DFT results

HSE06 run on N-decorated O vacancy near the interface of amorphous Al2O3 on amorphous InGa3Zn2O8, z = 1.1 Å into amorphous InGa3Zn2O8, with z = 0 at interface 1 (remark: one site in one model; a metastable level; the glass itself may hold the carrier; includes a wider rearrangement of the stack; an unsure charge correction; its depth differs with its charge; this method missed its lab check) finished: transition level above valence band of amorphous InGa3Zn2O8 (+4/+3) = 1.88 eV
HISS run on near-interfacial H_i defect in an a-HfO2/a-InGa3Zn2O8 stack, z = 0.9 Å into a-InGa3Zn2O8 (z = 0 at interface 2), nearest bonded atoms 1 O at q = +1, 1 Hf and 2 Zn at q = -1 (remark: one site in one model; one charge is only metastable; the glass itself may hold the carrier; the same calculation in HSE06 missed its lab check) finished: transition level above valence band of amorphous InGa3Zn2O8 (+1/-1) = 4.12 eV